DFT results

HSEsol predicts that cubic Rh2ZnGe (Fm-3m, #225) has a density of states within about 0.2 eV of the Fermi level of 0.278 states/eV per atom and a mean Fermi velocity of 6.056 10⁵ m/s. GGA-PBEsol predicts that Sr2P2O2S3 (C2/m) (remark: without LO-TO splitting) has a highest zone-center phonon frequency of 894 cm⁻¹. HSE06 predicts that orthorhombic SrMg2PtSn (Fmm2, #42) has a density of states within about 0.4 eV of the Fermi level of 0.405 states/eV per atom. PET-OMAD-S (machine-learned potential) predicts that monoclinic Ca3Hf2ZrBi6 (C2/m, #12) has a bulk modulus of 53 GPa. r²SCAN gives Sr2FeCuO6 (R-3) (on the lattice of Sr2FeAuO6) (remark: doubtful; without LO-TO splitting) a highest zone-center phonon frequency of 544 cm⁻¹. SCAN predicts that orthorhombic Pd2B (Pnnm, #58) (-3.6% biaxial strain in the (100) plane) has a density of states within about 0.2 eV of the Fermi level of 0.248 states/eV per atom. B3LYP gives Cs2Al2As2S (C2/m) (at 2 GPa) a theoretical smallest direct gap of 2.908 eV. optB86b-vdW predicts that Y2NiZn (P4/mmm) has a volume of 20.5 Å³ per atom. r2SCANh gives hexagonal-diamond Ge (P6_3/mmc, #194) (+2.4% biaxial strain in the (0001) plane) (remark: doubtful: the run may have ended in a false, metastable or unconverged electronic or spin state) a theoretical band gap of 0.00 eV. PET-OMat-S (machine-learned potential) predicts that SrNbNiAs2 (I-4m2) (remark: without LO-TO splitting) has a highest zone-center phonon frequency of 269 cm⁻¹. HISS predicts that cubic SbRh3 (Pm-3m, #221) (-1.2% biaxial strain in the (001) plane) (remark: without LO-TO splitting) has a highest zone-center phonon frequency of 267 cm⁻¹. rev-vdW-DF2 predicts that tetragonal Ti4IrZn3 (P4/mmm, #123) (on the lattice of Sc4IrZn3) has a density of states within about 0.2 eV of the Fermi level of 1.010 states/eV per atom. GGA-PBEsol predicts that rhombohedral Ba2NF (R-3m, #166) (at 4 GPa) (remark: doubtful) has a static dielectric constant of 255.5. LDA gives rhombohedral SnGe2C (R3m, #160) (at 2 GPa) a density of states within about 0.2 eV of the Fermi level of 0.045 states/eV per atom. r²SCAN predicts that orthorhombic LuAlSi (Cmcm, #63) has a formation energy of -0.64 eV per atom. LDA predicts that cubic MgBe3Se4 (P-43m, #215) has a bulk modulus of 73 GPa. MACE-MPA-0 (machine-learned potential) gives SnTa2O6 (C2/c) a formation energy of -2.70 eV per atom. v2-sregTM predicts that tetragonal ZnMg2 (I4/mcm, #140) has a density of states within about 0.2 eV of the Fermi level of 0.381 states/eV per atom. SG4 predicts that V2TiMoSi4 (Pm) has a density of states within about 0.2 eV of the Fermi level of 0.830 states/eV per atom. r²SCAN predicts that GaAlAsSb (R3m) (-3% biaxial strain in the (0001) plane) (remark: doubtful: the gap is so narrow that the bands may be crossed or inverted) has a theoretical smallest direct gap of 0.048 eV. vdW-DF-cx predicts that tetragonal RuCuIn (P4/nmm, #129) has a theoretical band gap of 0.00 eV. GGA-PBEsol predicts that trigonal In3AlAs2Sb2 (P3m1, #156) (at 4 GPa) has a lowest optical phonon at the zone centre (negative if imaginary) of 16.04 cm⁻¹. GGA-PBEsol gives cubic PdZn2 (Fm-3m, #225) a volume of 16.7 Å³ per atom. HSE06 gives Sb2O5 (C2/c) a formation energy of -1.24 eV per atom. In experiments on it, the formation enthalpy is -229.6 kcal/mol (calorimetry).